Q: What does LDA (VWN) give for cubic perovskite CaTiO₃ (remark: doubtful)?
A: The harmonic average of the effective mass of holes over crystal directions is 1.162 mₑ.